DFT results

At the GGA-PBE level, hexagonal YSeH in P-6m2 shows a lowest ω_opt(Γ) (< 0 if imaginary) of 179.4 1/cm, an average electronic part of the relative permittivity of 8.783 and a directionally averaged long-wavelength refractive index of 2.964.
According to DFT-LDA, cubic SnSi7 in P-43m (+0.5% biaxial strain in the (001) plane) has a lowest ω_opt(Γ) (< 0 if imaginary) of 92.87 1/cm.
At the PBE+D3(BJ)+SOC level, cubic SrF2 (-1% biaxial strain in the (110) plane) shows a lowest ω_opt(Γ) (< 0 if imaginary) of 234.3 1/cm.
According to DFT-LDA, hexagonal Rb2Te in P6_3/mmc (at 1.5 GPa) has a lowest ω_opt(Γ) (< 0 if imaginary) of 50.07 1/cm.
At the EAM (force field) level, tetragonal Fe12Pt3Pd in I4/mmm shows a lowest ω_opt(Γ) (< 0 if imaginary) of 71.10 1/cm.
According to rev-vdW-DF2, monoclinic HfPtS2Se2 in P2/m has a lowest ω_opt(Γ) (< 0 if imaginary) of -91.44 1/cm.
At the MACE-MPA-0+D3(BJ) (machine-learned potential) level, Ge2CO6 in C2 shows a lowest ω_opt(Γ) (< 0 if imaginary) of 118.6 1/cm.
At the PET-MAD-S 1.6 (machine-learned potential) level, orthorhombic MgZnF4 in Cmmm shows a lowest ω_opt(Γ) (< 0 if imaginary) of 79.87 1/cm.
According to GGA-PBEsol, trigonal CaZn2P2 in P-3m1 (+3% biaxial strain in the (10-10) plane) has a lowest ω_opt(Γ) (< 0 if imaginary) of 82.21 1/cm.
At the EAM (force field) level, cubic Cu2AuAl in Fm-3m (at 7.5 GPa) shows a lowest ω_opt(Γ) (< 0 if imaginary) of 168.6 1/cm.
At the r²SCAN level, tetragonal B2NAs in P-4m2 shows a lowest ω_opt(Γ) (< 0 if imaginary) of 322.7 1/cm.
According to GGA-PBEsol, cubic ReFe2Si in Fm-3m has a lowest ω_opt(Γ) (< 0 if imaginary) of 178.4 1/cm.
According to SevenNet-l3i5 (machine-learned potential), Bi4O3S3 in P2/m has a lowest ω_opt(Γ) (< 0 if imaginary) of -190.6 1/cm.
At the GGA-PBE level, trigonal LaBiAl2O6 in P-3m1 shows a lowest ω_opt(Γ) (< 0 if imaginary) of 63.87 1/cm.
At the GGA-PBEsol level, tetragonal RuCoAl2 in P4/mmm (-2.4% biaxial strain in the (001) plane) shows a lowest ω_opt(Γ) (< 0 if imaginary) of 191.0 1/cm.
At the PET-OMat-S (machine-learned potential) level, tetragonal CoAl3 in P4/mmm (+2.4% uniaxial strain along [100]) shows a lowest ω_opt(Γ) (< 0 if imaginary) of 41.34 1/cm.
According to PET-OMat-S+D3(BJ) (machine-learned potential), Al5Sb4Bi in R3m has a lowest ω_opt(Γ) (< 0 if imaginary) of 30.82 1/cm.
At the PET-MAD-S 1.6 (machine-learned potential) level, trigonal Sn2GeSi in P3m1 shows a lowest ω_opt(Γ) (< 0 if imaginary) of 40.42 1/cm.
According to MACE-MPA-0 (machine-learned potential), LiBaLaHf3O9 in P3m1 has a lowest ω_opt(Γ) (< 0 if imaginary) of -157.2 1/cm.
At the CHGNet 0.3.0 (machine-learned potential) level, cubic PbSnO3 in Pm-3m (at 20 GPa) shows a lowest ω_opt(Γ) (< 0 if imaginary) of 25.38 1/cm.
At the GGA-PBEsol level, a 2D sheet of CrCl3 (+1.5% biaxial strain in its plane) shows a lowest ω_opt(Γ) (< 0 if imaginary) of 105.2 1/cm.
According to GGA-PBEsol, MoSi2-type Hf2Cu in I4/mmm (-1.6% biaxial strain in the (001) plane) has a lowest ω_opt(Γ) (< 0 if imaginary) of 125.4 1/cm.
According to MACE-MPA-0+D3(BJ) (machine-learned potential), Cs3AgO in P63/mmc has a lowest ω_opt(Γ) (< 0 if imaginary) of 22.96 1/cm.
According to MACE-MPA-0 (machine-learned potential), triclinic Ca2MgH4As2O10 in P-1 has a lowest ω_opt(Γ) (< 0 if imaginary) of 88.89 1/cm.